Within DFT (r2SCAN), S substituting for O in RuO2 [Pa-3] (1 in 32) is found to have an energy of substitution of 2.57 eV.

The Sn_P defect (site 2 of 2) in monoclinic Al₃P₂As [P2₁] (1 in 16) was studied in WC (remark: doubtful: it includes the strain energy of another functional's geometry), where its energy of substitution equals 2.72 eV.

Within hybrid DFT (HSE06), the Cd_As defect in tetragonal NbAs [I4₁md] (1 in 18) (remark: doubtful: it includes the strain energy of another functional's geometry) is found to have an energy of substitution of 4.32 eV.

The Pt_Al defect in tetragonal MgAl₂O₄ [I4₁/amd] (1 in 8) was studied in vdW-DF-cx (remark: doubtful: it includes the strain energy of another functional's geometry), where its energy of substitution equals 7.86 eV.

The Cl_N defect in wurtzite InN [P6₃mc] (1 in 18) was studied in hybrid DFT (HSE06) (remark: doubtful: it includes the strain energy of another functional's geometry), where its energy of substitution equals 1.07 eV.

Within MACE-MPA-0 (machine-learned potential), the Zr_Ti defect (6-fold site) in monoclinic Ti₃Ni₄Si₄ [C2/m] (1 in 9) is found to have an energy of substitution of -0.82 eV.

The Cd_Mn defect in L12 Mn₃Ge (1 in 24) was studied in PET-OMat-S (machine-learned potential), where its energy of substitution equals 1.93 eV.

Within SevenNet-0 (machine-learned potential), Pd substituting for Ni in Ni3In [Pm-3m] (1 in 24) is found to have an energy of substitution of -0.34 eV.

In substituting for Al (next to 2 Al and 6 Cu) in Ca2Cu7Al3 [P2/m] (1 in 6) was studied in DFT (r2SCAN), where its energy of substitution equals 0.39 eV.

The Ru_Co defect in tetragonal Fe₃Co₄Al [P4/mmm] (1 in 16) was studied in PET-OMat-S (machine-learned potential), where its energy of substitution equals 0.50 eV.

Within r2SCAN+rVV10, the Cd_Li defect in B3 LiCl (1 in 27) is found to have an energy of substitution of 3.88 eV.

The B_O defect in cubic MgO₂ (1 in 32) was studied in DFT (LDA) (remark: doubtful: it includes the strain energy of another functional's geometry), where its energy of substitution equals 3.99 eV.